Calculated properties

| crystal | space group | system | theory | remark | result |
|---|---|---|---|---|---|
| monoclinic Zr3Ga7 | C2/m | (100) face, 15.0 Å film | GGA-PBEsol | - | calculated E_gap 0.0 eV |
| monoclinic Ag2CdSiS3Te | Cm | - | r²SCAN | - | calculated lowest direct band-gap energy E_dir 1.163 eV |
| rhombohedral B2PSb | R3m | substitutional Ge impurity at the Sb site, 1 in 7 | vdW-DF-cx | - | calculated maximum gap around the Fermi energy 0.280 eV; calculated energy of the lowest unoccupied state relative to the highest occupied state 0.000 eV |
| Ruddlesden-Popper Ba2ZrO4 | I4/mmm | Sr substituting for Ba, 1 in 10 | HSE | doubtful: it includes the strain energy of another functional's geometry | substitution energy E_sub 0.1 eV |
| spinel zinc gallate | Fd-3m | substitutional Na impurity at the Zn site, 1 in 8 | r²SCAN | - | a-axis lattice constant 8.357 Å; average bond length at the dopant site (4 nearest neighbors) 2.122 Å; lattice volume change on a per-atom basis 1.062 % |
| Ti5Mn4Co | P4/mmm | neutral Co vacancy, 40-atom cell | r²SCAN | doubtful: two programs disagree under PBEsol | N(E) within ~0.4 eV of E_F 0.847 states/eV per atom; total spin magnetic moment of the cell 11.18 μ_B; largest local spin magnetic moment μ_spin 2.249 μ_B |
| In5As2Sb3 | Cm | - | SevenNet-l3i5 (machine-learned potential) | - | softest optical mode frequency at q = 0 (negative if unstable) 32.48 cm-1 |
| orthorhombic AgBi3O4Br2 | Amm2 | (110) face, 5.9 Å film | HSE12 | - | calculated lowest direct band-gap energy E_dir 3.500 eV |
| tetragonal Zr4NbPd3 | P4/mmm | (110) face, 4.8 Å film | r²SCAN | - | work function φ 3.8 eV |
| rhombohedral InAl4P3Sb2 | R3m | (11-20) face, 4.1 Å film | WC | - | calculated lowest direct band-gap energy E_dir 1.901 eV |
| CdI2-type silicon disulfide | - | sheet, 1 layer | rMS-RPBEl | - | electron affinity χ 4.6 eV |
| NbFeIrNi | Pmmm | Pt substituting for Ni, 1 in 8 | GGA-PBEsol | - | N(E) within ~0.4 eV of E_F 0.661 states/eV per atom; spin polarisation near the Fermi level -36.81 %; total spin magnetic moment of the cell 12.88 μ_B; largest local spin magnetic moment μ_spin 1.844 μ_B |
| tetragonal Co3AgCu3 | I4mm | substitutional Li impurity at the Cu site (next to 4 Co and 8 Cu), 1 in 15 | OFR2 | - | N(E) within ~0.4 eV of E_F 0.676 states/eV per atom; spin polarisation near the Fermi level -56.29 %; total spin magnetic moment of the cell 25.64 μ_B; largest local spin magnetic moment μ_spin 1.760 μ_B |
| tetragonal Cs2MgCl4 | I4/mmm | - | HSE | - | c44 5.30 GPa; ν_H 0.291; isotropic aggregate V_P 3.085 km/s; transverse wave speed c_T in a polycrystalline solid 1.676 km/s; Debye temperature (elastic) 175.3 K |
| tetragonal Sc2FeS4 | I41/amd | - | HISS | - | largest local spin magnetic moment μ_spin 3.518 μ_B |
| hexagonal CsVI3 | P63/mmc | (10-10) face, 6.9 Å film | r²SCAN+D3(BJ)-ATM | not the ground state | ionization potential 3.8 eV |